With LAK on r²SCAN geometries, we obtain for 4H-SiC (P63mc) with Pb on 6.25% of the C sites (3.0×10²¹ cm⁻³) (periodic array of neutral dopants, site beside 4 Si (hexagonal), at the undoped r2SCAN lattice, site symmetry 3m, no spin-orbit coupling) (remark: not checked against measurements; the structure may be peculiar to so small a cell; another form is close in energy, and other methods may prefer it; the doped cell is a semimetal; the conduction band edge is ill-defined) a shift of the lowest split CBM level upon doping of -3.255 eV, a spectral weight of the lowest level of the split conduction band edge of 8 %, an energy shift on doping of the second-lowest component of the split conduction band minimum of -0.358 eV, a spectral weight of the second-lowest level of the split conduction band edge of 15 %, an energy change from undoped to doped crystal for the third-lowest sublevel of the conduction band minimum of 0.026 eV and a share of spectral weight in the third-lowest sublevel of the split CBM of 29 %. Calculations on heavily Cd-doped GaAlAs2 (P-4m2) with 3.12% substitution on the Ga sublattice (3.4×10²⁰ cm⁻³) (ordered alloy phase, periodic dopants in the neutral charge state, undoped r2SCAN lattice vectors, spin-orbit effects omitted) with r²SCAN (remark: not checked against measurements) yield a shift of the lowest split CBM level upon doping of 0.027 eV, a spectral weight of the lowest level of the split conduction band edge of 84 %, an energy shift on doping of the second-lowest component of the split conduction band minimum of 0.145 eV and a spectral weight of the second-lowest level of the split conduction band edge of 12 %.